[LAK on r2SCAN geometries] cubic BN (F-43m) containing 1.3×10²¹ cm⁻³ substitutional C on N sites (1.56% site fraction), neutral dopants in a periodic supercell, lattice constants fixed at the undoped r2SCAN values, 3m site symmetry, without SOC (remark: not checked against measurements; another form is close in energy, and other methods may prefer it): shift on doping of the fourth-lowest level into which the valence band edge splits (minority spin) = 0.914 eV, spectral weight of the fourth-lowest level into which the valence band edge splits (minority spin) = 12 %